DFT results

Calculations on Ta (Im-3m) (+1.5% biaxial strain in the (110) plane) with r²SCAN yield a density of states within about 0.2 eV of the Fermi level of 1.310 states/eV per atom, a mean Fermi velocity of 5.962 10⁵ m/s and a mean in-plane stress, positive in tension of 3.687 GPa.

With LDA, we obtain for WReTe4 (P-6m2) (at 0.5 GPa) a density of states within about 0.2 eV of the Fermi level of 0.588 states/eV per atom and a largest spin moment on one atom of 0.000 μB.

With GGA-PBE, we obtain for tetragonal Al2NP (P-4m2) (remark: doubtful) a density of states within about 0.2 eV of the Fermi level of 0.081 states/eV per atom.

With r²SCAN, we obtain for tetragonal strontium titanium ruthenium oxide (Sr2TiRuO6) (I4/m) a density of states within about 0.2 eV of the Fermi level of 0.593 states/eV per atom.

Calculations on tetragonal titanium iron tin carbide (Ti2Fe4SnC) (P4/mmm) with GGA-PBE (remark: doubtful: the average over energy may be far from the value at the Fermi level itself, and can even change the other way) yield a density of states within about 0.2 eV of the Fermi level of 0.278 states/eV per atom.

With r²SCAN, we obtain for NiW2 (Fm-3m) a density of states within about 0.2 eV of the Fermi level of 1.169 states/eV per atom and a mean Fermi velocity of 3.742 10⁵ m/s.

With WC, we obtain for tetragonal Ti2NaCAs (P4mm) (uniaxial [100] strain of -3.6%) (remark: doubtful) a density of states within about 0.2 eV of the Fermi level of 0.498 states/eV per atom.

With GGA-PBEsol, we obtain for Fe2PtPd (Cmmm) (at 8 GPa) a density of states within about 0.2 eV of the Fermi level of 0.618 states/eV per atom, a mean Fermi velocity of 4.485 10⁵ m/s, a spin polarisation near the Fermi level of -39.86 % and a largest spin moment on one atom of 2.783 μB.